Computed values

r2SCAN on HSE06 geometries predicts that Al replacing Ga complexed with Zn replacing Ga in β-Ga2O3 (C2/m, No. 12) (charge 0, spin 1/2, on the Ga site with 4 O at a mean 1.84 Å and the Ga site with 6 O at a mean 2.00 Å, about C1 symmetry, nucleus: Ga with 6 O at 1.93 to 2.09 Å, 3.43 Å from the atom with the most spin) has a ⁶⁹Ga quadrupole coupling constant of -13.6 MHz and a spin density integrated over the atom's Voronoi cell of -0.002 electrons.